DFT results

Task: estimate the transition-state theory on ωB97M-V//r²SCAN+rVV10 result for the reaction Ru(PhEt)(Et-chd) → RuC16H22(H)* (in which its Ru-C bond parts, with what it took from the surface in brackets; Ru(PhEt)(Et-chd) = (1-ethyl-1,4-cyclohexadiene)(ethylbenzene)ruthenium) on SiO₂(101) (α-cristobalite, 4.9 Si-H/nm²) (cell footprint 1.63 nm², gas pressure set to 10 Pa) (remark: r2SCAN+rVV10 missed its lab check on sticking probabilities; a lower path may exist; with estimated vibrations).
Answer: decadic logarithm of the rate coefficient in s⁻¹ for reaction out of the adsorbed state at 250 °C -4.7

Task: estimate the r²SCAN+rVV10 result for (ethylcyclopentadienyl)(pyrrolyl)ruthenium adsorbed on clean TiN(100) (simulation cell cross-section 1.16 nm²) (remark: not checked against measurements; a lower, reacted state exists).
Answer: molecular ΔE_ads (negative for binding) -1.65 eV

Q: What does r²SCAN+rVV10 give for the reaction MoF6 → MoF5* + F* at a full inhibitor layer of butanal (bound by butanal → C4H7O* + ½ H2; 4.0 per nm²), less one molecule per cell, on bare W(110) (1.48 nm² cell) (remark: not checked against measurements)?
A: The apparent activation energy relative to the separated reactants is -3.47 eV, the energy barrier with respect to the adsorbed state is 0.01 eV, the transition-state energy difference between the inhibited and uninhibited surfaces (inhibited − uninhibited, each at its best site) is -0.23 eV and the ΔE, separated reactants → adsorbed products is -3.58 eV.

Q: What does transition-state theory on rev-vdW-DF2//r²SCAN+rVV10 give for the reaction [C4H9S]* + Si(NCO)4 → NCO* + [C4H9S]Si(NCO)3 at a full inhibitor layer of butanethiol (bound by BuSH → C4H9S* + ½ H2; 6.1 per nm²), less one molecule per cell, on bare Cu(111) surface (cell footprint 1.48 nm², gas pressure set to 10 Pa) (remark: not checked against measurements; with estimated vibrations)?
A: The log10 of the net rate per site in s⁻¹ at 150 °C, ignoring competing reactions is -21.9, the log10 of the net rate per site in s⁻¹ at 250 °C, ignoring competing reactions is -18.1 and the log10 of the net rate per site in s⁻¹ at 350 °C, ignoring competing reactions is -15.5.

Task: estimate the rev-vdW-DF2//r²SCAN+rVV10 result for tetrakis(dimethylamido)hafnium adsorbed on a full inhibitor layer of butanethiol (bound by BuSH → C4H9S* + H*; 0.8 per nm²) on adsorbate-free amorphous HfO₂ (simulation cell cross-section 1.19 nm²) (remark: not checked against measurements; one patch of a glass that a learned potential made).
Answer: molecular ΔE_ads (negative for binding) -2.65 eV

Task: estimate the transition-state theory on r²SCAN+rVV10 result for the reaction [C8H17S]* + HfCl4 → Cl* + [C8H17S]HfCl3 at a full inhibitor layer of 1-octanethiol (bound by OctSH → C8H17S* + ½ H2; 5.7 per nm²) on bare Ru(0001) surface (cell footprint 1.57 nm², gas pressure set to 10 Pa) (remark: not checked against measurements; from a constrained structure, not a true saddle; the top may be a constrained point on the way into the layer; with estimated vibrations).
Answer: Arrhenius activation energy of the surface reaction starting from the adsorbed state at 250 °C 3.02 eV, base-10 logarithm of the Arrhenius A factor for reaction from the adsorbed precursor state in s⁻¹ at 250 °C 12.4, decadic logarithm of the rate coefficient in s⁻¹ for reaction out of the adsorbed state at 250 °C -16.7 and lg of the reactive collision probability at the surface at 250 °C -31.5